DFT results

Crystal & Symmetry & System & Method & Remark & Result & experiment \\
\hline
NbHfTe4 & P2/m, No. 10 & - & DFT-PBE & doubtful: it includes the strain energy of another functional's geometry & formation energy -0.60 eV per atom & - \\
Zn6CdCaS8 & P-42m, No. 111 & - & SevenNet-0 (machine-learned potential) & - & formation energy -0.89 eV per atom & - \\
Al2SiO5 & Cmcm & - & DFT (LDA) & doubtful: it includes the strain energy of another functional's geometry & formation energy -3.26 eV per atom & Al2SiO5 (sillimanite, Pnma): formation enthalpy = -3.352 eV/atom (298 K) \\
In2GaSe2S2 & P3m1 & at 8 GPa & PBE+D3(BJ) & - & volume 22.0 Å³ per atom & - \\